formation of TaBr4 and CH3Br from TaBr5 and CH3 via gas-phase abstraction / ωB97X-D3(BJ) / partial atomic charge (Hirshfeld) on Ta in product 1: 0.42 e / distance between the newly bonded C and Br atoms in the second product: 1.93 Å / second-product Mayer bond order for the newly created C–Br bond: 1.00 / partial atomic charge of carbon in the second product (Hirshfeld method): -0.10 e